Calculated properties

formula	space group	method	result
TaAgNi2	I4/mmm	HSE	average DOS within approximately ±0.2 eV of the Fermi level 0.502 states/eV per atom; average Fermi velocity 2.862 10⁵ m/s
MoZn3	Pmm2	r²SCAN+rVV10	computed E_gap 0.0 eV